First-principles data

| compound | symmetry | theory | formation energy per atom [eV atom⁻¹] |
|---|---|---|---|
| Ir3Ru2Co | P21/m | DFT-r2SCAN | 0.03 |
| AlMg6Ca | Amm2 | DFT-r2SCAN | 0.01 |
| Ni3BaSi2 | P63/mmc | DFT-r2SCAN | -0.49 |
| RhZrSi | Pnma | DFT-r2SCAN | -1.16 |
| RuMg7Y3 | P63/mmc | DFT-r2SCAN | -0.16 |
| Ta3Nb4Mo2 | C2/m | DFT-r2SCAN | -0.06 |
| In3PtSc4 | P4/mmm | DFT-r2SCAN | -0.73 |
| CuNi7Fe4 | P-1 | DFT-r2SCAN | -0.03 |
| Al2Pd8Nb | C2/m | DFT-r2SCAN | -0.58 |
| MgLa2S4 | I-42d | DFT-r2SCAN | -2.18 |
| AgPd | P-6m2 | DFT-r2SCAN | -0.07 |
| Sr2Rh4BiSb3 | P-4m2 | DFT-r2SCAN | -0.70 |